Computed values

| crystal | space group | theory | hole mass (harmonic mean over directions) [m_e] |
|---|---|---|---|
| ordered In0.25Ga0.75Se | P3m1 | PBE+D3(BJ) | 0.186 |
| potassium scandium tetrafluoride | I-4m2 | revPBE | 4.532 |